PtHg in P4/mmm, No. 123 / r2SCAN+rVV10 / E_form: -0.04 eV/atom
ordered K2.5Na0.5P in P3m1, No. 156 / LDA (remark: doubtful: the gap is so narrow that the bands may be crossed or inverted) / computed band gap: 0.11 eV
NaAlSe2 in I-42d, No. 122 / AM05 / computed band gap: 2.61 eV
Ti3CrAl2C2 in P3m1, No. 156, neutral vacant titanium site (site 1 of 3), pure-element reservoirs, 32-atom supercell / HSE06 (remark: doubtful: it includes the strain energy of another functional's geometry) / ΔE_f: 3.08 eV
PtAl4Si in R-3m, neutral Si interstitial, 24-atom cell / v2-sregTM (remark: doubtful) / density of states within about 0.4 eV of the Fermi energy: 0.263 states/eV per atom
BaNiSi (001) in Cmce, No. 64, 7.5-Å-thick slab / BEEF-vdW / density of states within about 0.2 eV of the Fermi energy: 0.820 states/eV per atom
KSrBr3 (100) in Cmcm, No. 63, 8.8-Å-thick slab / PBEsol / E_vac − E_VBM: 6.20 eV
Sr2PtSn6 (10-10) in P-3m1, No. 164, 11.6-Å-thick slab / LDA (remark: doubtful: it includes the strain energy of another functional's geometry) / γ_surf: 0.55 J/m²
hafnium germanate in I41/a, No. 88, lanthanum-for-hafnium substitution, sublattice concentration 1/4 / HSEsol / computed largest spacing between adjacent energy levels near the Fermi level: 4.917 eV / computed highest occupied to lowest unoccupied eigenvalue gap: 0.409 eV / net spin magnetisation per cell: 1 μ_B / largest local magnetic moment (spin contribution): 0.326 μ_B
PtAg2Cu3 (11-20) in R3m, No. 160, 8.1-Å-thick slab / HISS / computed band gap: 0.00 eV
NpRu2Si2 (100) in I4/mmm, No. 139, 6.2-Å-thick slab / r2SCAN (remark: doubtful: it includes the strain energy of another functional's geometry) / γ_surf: 2.32 J/m²
Ra2LaOsO6 (110) in Fm-3m, No. 225, 12.2-Å-thick slab / HSEsol (remark: not the ground state) / magnetization M: 0.30 μB per atom
Au12InSi in R-3, No. 148 / PBEsol+SOC / E_form: 0.00 eV/atom
Ti3CN2 (110) in Cmcm, No. 63, 8.0-Å-thick slab / rVV10 / density of states within about 0.2 eV of the Fermi energy: 0.301 states/eV per atom
Cs2PtBi2 in Cmcm, No. 63 / HSE06 / unit-cell parameter a: 7.848 Å / b-axis lattice constant: 15.09 Å / lattice parameter c: 7.189 Å / ρ: 6.857 g cm⁻³ / average nearest-neighbour interatomic distance: 3.120 Å / mean separation ⟨d⟩ between cesium and its 2 closest neighbors: 3.678 Å
ordered PbS0.5Te0.5 (001) in C2/m, No. 12, 21.5-Å-thick slab / HSE06 / average nearest-neighbour interatomic distance: 2.970 Å / height difference between the highest and lowest nuclei in the film: 20.61 Å / minimum nearest-neighbour distance: 2.767 Å